Computed values

| compound | space group | system | method | remark | calculated bandgap energy [eV] |
|---|---|---|---|---|---|
| monoclinic Y4Ge2Br3Cl | Cm, No. 8 | - | DFT-LDA | doubtful: the gap is so narrow that the bands may be crossed or inverted | 0.02 |
| rhombohedral LiSiNO | R3m, No. 160 | - | DFT-LDA | - | 4.05 |
| tetragonal CaFeCoSi2 | I-4m2, No. 119 | - | DFT-LDA | - | 0.00 |
| monoclinic RbK2TlBr4 | P2/m, No. 10 | on the lattice of RbK2TlCl4 | HSE | - | 4.58 |
| VAs4 | C2/c | - | r²SCAN | - | 0.00 |
| tetragonal WRu4Al3 | P4/mmm, No. 123 | - | HSE | - | 0.00 |
| tetragonal LiBiOSe | P4/nmm, No. 129 | -2.25% biaxial strain in the (001) plane, other dimensions held | HSE | - | 2.18 |
| cubic Rh4Sn3Pb5 | P-43m, No. 215 | +2.4% uniaxial strain along [110] | HSE | - | 0.00 |
| GaAlAs2 | C2/m | - | HSE | - | 0.81 |
| rhombohedral CuGaW2O6 | R3, No. 146 | - | GGA-PBEsol | - | 0.00 |
| tetragonal MnGaGe | P4/nmm, No. 129 | -3.6% biaxial strain in the (100) plane, other dimensions held | HISS | - | 0.00 |
| tetragonal Fr2AsOF5 | I4mm, No. 107 | - | GGA-PBEsol | - | 3.22 |